Simulation summary

A Pd atom occupying a Ni lattice site in Rh2PtNi [P4/mmm, No. 123] (1 in every 8 substituted) was studied in rev-vdW-DF2, where its near-Fermi-level density of states (DOS, window half-width ≈ 0.4 eV) equals 1.509 states/eV per atom, its degree of spin polarisation around EF equals -16.64 %, its net spin magnetic moment per cell equals 13.3 μ_B and its largest on-site spin moment equals 0.826 μ_B. A Sn atom occupying a Mo lattice site in A15 Mo3Ge (1 in every 24 substituted) was studied in HISS, where its near-Fermi-level density of states (DOS, window half-width ≈ 0.4 eV) equals 0.405 states/eV per atom. Within MS0, a neutral Mo vacancy in Ta3MoC2 [P3m1, No. 156] (supercell of 24 atoms) is found to have a near-Fermi-level density of states (DOS, window half-width ≈ 0.4 eV) of 0.383 states/eV per atom. Within SOGGA, an In atom occupying a Mg lattice site in MgYNiCu [F-43m, No. 216] (1 in every 8 substituted) is found to have a near-Fermi-level density of states (DOS, window half-width ≈ 0.4 eV) of 0.663 states/eV per atom.